ωB97M-V//ωB97X-D3(BJ) predicts that the gas-phase dissociation GeH3(hmds) → GeH2(hmds) + H (hmds: bis(trimethylsilyl)amido) (remark: not checked against measurements) has an energy required to break the bond at T = 0 K of 3.44 eV.
PBE0-D3(BJ)//ωB97X-D3(BJ) gives the gas-phase dissociation AlMe2(NC4H8) → AlMe2 + NC4H8 (ligand: pyrrolidino) (remark: not checked against measurements) an energy required to break the bond at T = 0 K of 3.80 eV.
ωB97M-V//ωB97X-D3(BJ) gives the gas-phase dissociation MgCp(CF3) → Mg(CF3) + Cp (remark: not checked against measurements) an energy required to break the bond at T = 0 K of 3.67 eV.
PBE0-D3(BJ)//ωB97X-D3(BJ) predicts that the gas-phase dissociation GaCl2(iPr-amd) → GaCl(iPr-amd) + Cl (iPr-amd: N,N'-diisopropylacetamidinato) (remark: not checked against measurements) has an energy required to break the bond at T = 0 K of 4.51 eV.
B2GP-PLYP-D3(BJ)//ωB97X-D3(BJ) predicts that the gas-phase dissociation NbF4(OtBu) → NbF3(OtBu) + F (remark: not checked against measurements) has an energy required to break the bond at T = 0 K of 5.46 eV.
ωB97M-V//ωB97X-D3(BJ) gives the gas-phase dissociation Pt(CO)2(py) → Pt(CO)(py) + CO (py: pyridine) (remark: not checked against measurements) an energy required to break the bond at T = 0 K of 0.57 eV.
CCSD(T)//ωB97X-D3(BJ) predicts that the gas-phase dissociation CoCl(CO)3 → Co(CO)3 + Cl (remark: not checked against measurements; some of this molecule's thresholds have a large triples correction; a ground state's spin is unsure; spin-contaminated) has an energy required to break the bond at T = 0 K of 3.49 eV.
ωB97M-V//ωB97X-D3(BJ) gives the gas-phase dissociation MnCp(CO)(N2) → MnCp(CO) + N2 (remark: not checked against measurements; a ground state's spin is unsure) an energy required to break the bond at T = 0 K of 0.15 eV.
ωB97M-V//ωB97X-D3(BJ) predicts that the gas-phase dissociation Cr(CO)4(NMe3) → Cr(CO)3(NMe3) + CO (remark: not checked against measurements) has an energy required to break the bond at T = 0 K of 1.30 eV.